When interstitial W in wurtzite GaN in P63mc (charge +2, spin 1, about Cs symmetry, nucleus: Ga with 4 N at 1.93 to 2.00 Å, 4.54 Å from the atom with the most spin) is calculated with PBEsol on HSE06 geometries, the CQ(⁶⁹Ga) is 17.1 MHz and the atomic spin population (Voronoi partitioning) is 0.016 electrons.
When a F–Li defect pair (F_O–Li_Ga) in monoclinic gallium oxide (charge 0, spin 1/2, on the Ga site with 4 O at a mean 1.84 Å and the O site with 3 Ga at a mean 1.91 Å, about C1 symmetry, nucleus: Ga with 4 O at 1.82 to 1.86 Å, 3.31 Å from the atom with the most spin) is calculated with DD-PBE0 on HSE06 geometries, the CQ(⁶⁹Ga) is 16.4 MHz and the atomic spin population (Voronoi partitioning) is -0.002 electrons.